{"formula": "Sc4SeTe4", "sg": "C2/m", "case": "I_Te center (5-fold site), 1 out of 12", "xc": "HSE06", "DOS near EF (about ±0.4 eV) [states/eV per atom]": 0.351}
{"formula": "CuPtSc", "sg": "I4mm", "case": "(100) slab, film 8.4 angstroms in thickness", "xc": "WC", "workfunction [eV]": 3.31}
{"formula": "Ir2Pt", "sg": "I4/mmm", "xc": "MS-B86bl", "DOS near EF (about ±0.2 eV) [states/eV per atom]": 1.191, "Fermi-surface average of vF [10⁵ m/s]": 4.914}
{"formula": "Cl6MgRbRh", "sg": "P312", "xc": "HSE06", "remark": "doubtful", "electron band mass [m₀]": 5.43}
{"formula": "AlLiMoOs", "sg": "F-43m", "xc": "v2-sregTM", "DOS near EF (about ±0.4 eV) [states/eV per atom]": 0.209}
{"formula": "Ba2CdF2Se2", "sg": "P-4m2", "case": "neutral v_Ba center, cell size N_atoms = 28", "xc": "PBEsol", "remark": "doubtful", "total spin magnetic moment of the cell [μ_B]": 0.338, "largest single-site spin moment (m_max) [μ_B]": 0.042}
{"formula": "Cu4Ge2Mn3", "sg": "P-62m", "xc": "HSE06", "remark": "doubtful: it includes the strain energy of another functional's geometry", "formation energy [eV/atom]": -0.03}
{"formula": "SbSc2Se", "sg": "R-3m", "xc": "N12", "DOS near EF (about ±0.4 eV) [states/eV per atom]": 0.510}
{"formula": "GaIrZn", "sg": "P-62m", "case": "neutral v_Ga center, 27 atoms per supercell, pure elements as reference", "xc": "r2SCAN", "remark": "doubtful", "formation energy E_f [eV]": 1.85}
{"formula": "Al5Ti4", "sg": "I4/mmm", "case": "neutral v_Al center (next to 6 Al and 6 Ti), cell size N_atoms = 27", "xc": "HSE06", "DOS near EF (about ±0.4 eV) [states/eV per atom]": 0.541}
{"formula": "Ga2La", "sg": "Cmmm", "case": "Y_La center, doped with 25% yttrium and biaxially strained by -2.4% in the (11-20) plane", "xc": "PBEsol", "unit-cell parameter a [Å]": 4.267, "lattice parameter b [Å]": 7.262, "length of lattice vector c [Å]": 4.263, "⟨dNN⟩ (dopant site, 12-fold coordination) [Å]": 3.232, "change in average atomic volume [%]": -1.192}
{"formula": "Ag6Au2Fe", "sg": "P-1", "xc": "HSE06", "theoretical Eg [eV]": 0.00}
{"formula": "As3Ga3InP", "sg": "P1", "case": "Si_As center (next to 2 Ga and 2 In), 1 out of 12", "xc": "r2SCAN", "energy of substitution [eV]": 1.71}
{"formula": "BaC2", "sg": "C2/c", "case": "Cs_Ba center, 25% Cs-doped", "xc": "PBEsol", "total spin magnetic moment of the cell [μ_B]": 1, "largest single-site spin moment (m_max) [μ_B]": 0.072}
{"formula": "PdSc2Zr", "sg": "P4/mmm", "case": "(110) slab, film 4.6 angstroms in thickness", "xc": "HSE06", "DOS near EF (about ±0.2 eV) [states/eV per atom]": 0.950}
{"formula": "Fe3SiY2", "sg": "P63/mmc", "case": "(10-10) slab, film 13.2 angstroms in thickness", "xc": "r2SCAN", "remark": "doubtful", "workfunction [eV]": 2.97}